{"formula": "hydroxylated monoclinic HfO2(001) surface (7.6 bridging OH/nm²)", "case": "N atom (in C7H12HfNO; bonded to 2 C and Hf, and to Hf of the surface) of the adsorbed product of the step O-Hf(C5H5)(NMe2)2* + H2O → O-Hf(C5H5)(NMe2)(OH)* + HNMe2 (earlier: HfCp(NMe2)3 binds at O-H and loses NMe2 as HNMe2), adsorption density 0.95 nm⁻²", "xc": "HSE06 ΔSCF on r²SCAN+rVV10 geometries", "remark": "not checked against measurements; the product may have lower forms", "N 1s binding-energy shift relative to gas-phase HfCp(NMe2)3 (N bonded to 2 C and Hf), averaged over 3 atoms of this kind [eV]": 0.09}